First-principles data

With r2SCAN+SOC, we obtain for TiIr₂Al in Fm3̄m a computed E_g of 0.00 eV. With HSE, we obtain for NaCd₂GaO₄ in I4̄2m a computed E_g of 2.48 eV. Calculations on AgCuBi in I4/mmm (+1.2% uniaxial strain along [100]) with GGA-PBEsol yield a computed E_g of 0.00 eV. Calculations on BaCaPb₄ in Pnma (+3% biaxial strain in the (010) plane) with HSE yield a computed E_g of 0.00 eV.